Crystal; Symmetry; Theory; Remark; Result
Co2CuAg; P3m1; PET-OMat-S (machine-learned potential); -; "shear modulus (Hill average) 52.71 GPa; Young's modulus (Hill average) 140.6 GPa; elastic constant C11 239.4 GPa; elastic constant C12 123.5 GPa; elastic constant C13 81.72 GPa; elastic constant C33 225.9 GPa"
tetragonal CdZnTe2; No. 122; MACE-MPA-0 (machine-learned potential); -; "shear modulus (Hill average) 15.86 GPa; Young's modulus (Hill average) 41.98 GPa; elastic constant C11 52.48 GPa; elastic constant C12 33.94 GPa; elastic constant C13 33.57 GPa; elastic constant C33 50.00 GPa"
hexagonal HfS2; No. 186; PBE+D3(BJ); -; "shear modulus (Hill average) 24.24 GPa; Young's modulus (Hill average) 60.37 GPa; elastic constant C11 144.0 GPa; elastic constant C12 28.24 GPa; elastic constant C13 9.67 GPa"
Li3Co2VO6; C2/m; SevenNet-l3i5 (machine-learned potential); -; "shear modulus (Hill average) 42.05 GPa; Young's modulus (Hill average) 111.9 GPa; Poisson's ratio (Hill average) 0.330; longitudinal speed of sound in a polycrystal 6.066 km/s; transverse speed of sound in a polycrystal 3.053 km/s; elastic Debye temperature 494.4 K"
monoclinic Pd4GeSi3; No. 6; PET-OMat-S (machine-learned potential); -; "shear modulus (Hill average) 48.39 GPa; Young's modulus (Hill average) 129.8 GPa"
CuPt-ordered InGaSb2; No. 160; DFT (r2SCAN); -; "shear modulus (Hill average) 26.43 GPa; Young's modulus (Hill average) 66.82 GPa; elastic constant C11 85.57 GPa; elastic constant C12 29.60 GPa; elastic constant C13 24.96 GPa; elastic constant C33 94.55 GPa"
orthorhombic MoVN2; No. 25; SevenNet-l3i5 (machine-learned potential); -; "shear modulus (Hill average) 132.9 GPa; Young's modulus (Hill average) 353.1 GPa; Poisson's ratio (Hill average) 0.328; longitudinal speed of sound in a polycrystal 8.239 km/s; transverse speed of sound in a polycrystal 4.167 km/s; elastic Debye temperature 657.0 K"
tetragonal ZrSiS; No. 129; DFT (r2SCAN); -; "shear modulus (Hill average) 94.43 GPa; Young's modulus (Hill average) 229.2 GPa; elastic constant C11 270.4 GPa; elastic constant C12 71.46 GPa; elastic constant C13 79.27 GPa; elastic constant C33 205.6 GPa"
trigonal Na3LiS4; No. 164; SevenNet-l3i5+D3(BJ) (machine-learned potential); -; "shear modulus (Hill average) 11.86 GPa; Young's modulus (Hill average) 31.50 GPa; elastic constant C11 55.92 GPa; elastic constant C12 27.14 GPa; elastic constant C13 15.00 GPa; elastic constant C33 50.89 GPa"
antiperovskite Sr3PbO; -; optB88-vdW; -; "shear modulus (Hill average) 37.20 GPa; Young's modulus (Hill average) 87.99 GPa; elastic constant C11 91.93 GPa; elastic constant C12 23.32 GPa; elastic constant C44 39.27 GPa; Poisson's ratio (Hill average) 0.182"
trigonal InGa2As3; No. 156; GFN1-xTB (tight binding); -; "shear modulus (Hill average) 23.45 GPa; Young's modulus (Hill average) 62.14 GPa; elastic constant C11 92.27 GPa; elastic constant C12 42.10 GPa; elastic constant C13 39.42 GPa; elastic constant C33 107.2 GPa"
CsCl-type TiZn; -; DFT (PBEsol); doubtful; "shear modulus (Hill average) 56.52 GPa; Young's modulus (Hill average) 148.7 GPa; elastic constant C11 161.2 GPa; Poisson's ratio (Hill average) 0.315"